DFT results

## Cs2RbK3Br6 [C2/m]
r²SCAN+rVV10 results
Cs 5p electron count per atom (filled states): 6.0
DOS-weighted average of E − E<sub>VBM</sub> over occupied Cs 5p states: -6.31 eV
Rb 4p electron count per atom (filled states): 6.0
DOS-weighted average of E − E<sub>VBM</sub> over occupied Rb 4p states: -8.89 eV
K 3p electron count per atom (filled states): 6.0
DOS-weighted average of E − E<sub>VBM</sub> over occupied K 3p states: -11.44 eV

## K3AgPu2S6 [C2/m]
r²SCAN+rVV10 results
m<sub>h</sub>* (∥ a): 1.2 m0
hole effective mass along the b axis: 7.4 m0
hole effective mass perpendicular to the ab plane: 34 m0

## Ba9Al4 [I4/m]
r²SCAN results
ρλ along the worst axis: 46.3 ×10⁻¹⁶ Ω m²
degree of transport spin polarisation: -3 %

## Ge<sub>2</sub>InRh<sub>5</sub>Sc<sub>2</sub> [P4/mbm]
r²SCAN results
Bader partial charge averaged over Sc sites: 1.68 e
Bader partial charge averaged over Rh sites: -0.80 e
Bader partial charge averaged over In sites: 0.49 e
Bader partial charge averaged over Ge sites: 0.08 e

## Mg<sub>4</sub>PdPt<sub>2</sub> [R-3m]
r²SCAN results
principal component of the electric field gradient at the palladium site: -0.33 ×10²¹ V/m²
EFG asymmetry parameter η at the Pd site: 0.00
magnitude of e²qQ/h at the Pd site: 5.31 MHz
highest-frequency Pd NQR line: 1.59 MHz

## Cu<sub>3</sub>Se<sub>4</sub>W [P-43m]
r²SCAN results
abs. cross section per particle volume (small sphere in water, 400–700 nm): 8.2 μm²/μm³
abs. cross section per particle volume (small sphere in water, 700–1350 nm): 0.55 μm²/μm³

## Fe<sub>3</sub>Pd<sub>5</sub> [Cmmm]
r²SCAN results
net magnetic moment μ: 1.44 μB per atom

## LaNa<sub>4</sub>Sc<sub>3</sub>Se<sub>8</sub> [R-3m]
r²SCAN results
E above hull: 31 meV atom⁻¹
atomisation energy per atom: 4.39 eV/atom
density: 4.23 g/cm^3

## Li<sub>6</sub>O<sub>6</sub>RbSb [R-3m]
r²SCAN results
hydrostatic pressure coefficient of the energy gap: 73.6 meV/GPa
computed change in band gap per unit volumetric strain: -7.18 eV
computed volume deformation potential of the minimum direct band gap: -7.18 eV
bulk modulus B: 97.7 GPa

## AsCu<sub>4</sub> [I4/m]
r²SCAN results
Cu-3d N(E<sub>F</sub>) per eV per Cu atom: 0.10
As-4s N(E<sub>F</sub>) per eV per As atom: 0.073
As-4p N(E<sub>F</sub>) per eV per As atom: 0.45

## Zr5Sb3N [P63/mcm]
r²SCAN results
density of states at the Fermi level: 0.63 per eV per atom

## AsLaSY [R3m]
r²SCAN+rVV10 results
abs. cross section per particle volume (small sphere in water, 400–700 nm): 9.3 μm²/μm³
abs. cross section per particle volume (small sphere in water, 700–1350 nm): 25 μm²/μm³

## Br<sub>6</sub>PuRb<sub>2</sub> [P2<sub>1</sub>/c]
r²SCAN+U results
E above hull: 0.0 meV atom⁻¹
density: 4.38 g/cm^3

## Au<sub>6</sub>In<sub>2</sub>Sn [C2/m]
r²SCAN results
ε<sub>2</sub> at 0.5 eV excluding the intraband (Drude) term: 86
ε<sub>2</sub> at 0.75 eV excluding the intraband (Drude) term: 49
ε<sub>2</sub> at 1 eV excluding the intraband (Drude) term: 30
ε<sub>2</sub> at 1.25 eV excluding the intraband (Drude) term: 24
ε<sub>2</sub> at 1.5 eV excluding the intraband (Drude) term: 19
ε<sub>2</sub> at 2 eV excluding the intraband (Drude) term: 18

## MnNiIrAl [F-43m]
r²SCAN+SOC results
Mn orbital moment for magnetization along the a axis: 0.027 μ_B
Ni orbital moment for magnetization along the a axis: 0.022 μ_B
Ir orbital moment for magnetization along the a axis: 0.013 μ_B

## Li<sub>3</sub>Nd<sub>3</sub>O<sub>12</sub>W<sub>2</sub> [Ia-3d]
r²SCAN results
Nd 5d electron count per atom (filled states): 1.2
DOS-weighted average of E − E<sub>VBM</sub> over occupied Nd 5d states: -2.39 eV
W 5d electron count per atom (filled states): 3.0
DOS-weighted average of E − E<sub>VBM</sub> over occupied W 5d states: -3.81 eV
O 2p electron count per atom (filled states): 4.9
DOS-weighted average of E − E<sub>VBM</sub> over occupied O 2p states: -1.71 eV